PBE0-1/3 predicts that HfVZr₃S₁₀ (P3m1, no. 156) has a net moment of 0.07 μB/atom.
TASK predicts that VS₂ (vanadium(IV) sulfide) (Pa3̄, no. 205) (up-up-down-down antiferromagnetic order) has a net moment of 0.00 μB/atom.
DFT (PBEsol) predicts that MoPt₂S₄Te₂ (C2/m, no. 12) (remark: doubtful: it relaxed to a cell whose proportions differ from the given one's by over 8%) has a net moment of 0.13 μB/atom.
DFT (PBEsol) gives Y₃Ni₂MnAl₃ (P6̄2m, no. 189) (biaxially strained by -1.5% in the (0001) plane) a net moment of 0.34 μB/atom.
optB88-vdW predicts that Ta₃MnFe₂ (P4/mmm, no. 123) (remark: doubtful) has a net moment of 0.28 μB/atom.
v2-sregTM predicts that Sc2MnCuIn4 (Amm2) has a net moment of 0.33 μB/atom.
DFT (PBEsol) predicts that Gd2NiAl4Si2 (I4/mmm) has a net moment of 1.56 μB/atom.
DFT (PBEsol) predicts that Co7Cu (Fm-3m) has a net moment of 1.38 μB/atom.
r²SCAN+SOC predicts that CrRu₃ (Pm3̄m, no. 221) (constrained to the CrCo₃ lattice) has a net moment of 0.01 μB/atom.
HSE06 hybrid DFT predicts that MnLi₄Au (Cmmm, no. 65) (remark: not the ground state) has a net moment of 0.00 μB/atom.
vdW-DF-C09 gives Fe₂S₂ClI (Pmm2, no. 25) a net moment of 0.31 μB/atom.
DFT-LDA predicts that L21 Co₂FeIn has a net moment of 1.25 μB/atom.
DFT (PBEsol) gives CoNiSi2 (P21/m) a net moment of 0.08 μB/atom.
DFT (PBEsol) predicts that Sr₂RuFeO₆ (C2/m, no. 12) (-1% axial strain in the [100] direction) (remark: doubtful: two programs disagree under PBEsol) has a net moment of 0.56 μB/atom.
PBEsol+SOC predicts that Ni5Co2Sn (I4/mmm) has a net moment of 0.63 μB/atom.
TASK gives TiMoNbO₆ (P3̄1c, no. 163) (remark: not the ground state) a net moment of 0.33 μB/atom.